Calculated properties

Crystal  Case  Method  Remark  Ru 3d5/2 binding energy (referenced to the Fermi level, calibrated to one measured line) [eV]  ΔE_B(Ru 3d5/2) relative to the substrate line [eV]
bare Ru(0001) slab  surface Ru atom (bonded to 9 Ru, and to Cl of the adsorbate; level with the adsorbate-free surface's top heavy atom; one of 6 alike) beside the adsorbed product of the step TiCl3* → TiCl2* + Cl* (earlier: TiCl4 dissociates at its bond to Cl), coverage = 0.99/nm2  RPBE ΔSCF on r²SCAN+rVV10 geometries  its lab check passed, but had no case like this; the product may have lower forms  279.74  -0.25